Simulation summary

Q: What does r2SCAN give for Y9Al5S21 [R3]?
A: The hole mass (in the ab plane) is 1.1 m_e and the hole mass (along c) is 2.1 m_e.

Task: estimate the r²SCAN+rVV10 result for C14H22O8P2S2 [P-1, no. 2].
Answer: hole mass (along a) 1.4 m_e and hole mass (at 15° from b) 17 m_e

Task: estimate the r2SCAN result for CeAc2N3 [Cmc21].
Answer: hole mass (along c) 5.4 m_e, hole mass (along a) 6.8 m_e and hole mass (along b) 8.3 m_e

Task: estimate the r²SCAN+rVV10 result for LiCaPaS4 (lithium calcium protactinium sulfide) [Imma, no. 74].
Answer: hole mass (along a) 0.93 m_e, hole mass (along b) 3.5 m_e and hole mass (along c) 3.8 m_e